DFT results

1. α-Ti [P63/mmc], N migration by the interstitial mechanism, path: the lowest for long-range travel: PBEsol (remark: this method missed its lab check) migration volume (positive if pressure raises the barrier) 0.6 Å^3, rate of change of the diffusion barrier with equibiaxial tensile strain in the (001) plane -62 meV/%, minimum strain derivative of the migration barrier over orientations, uniaxial stress along [100] (tensile strain positive) -99 meV/%, largest (most positive) strain coefficient of the migration energy among orientations, under uniaxial tension along [100] 23 meV/%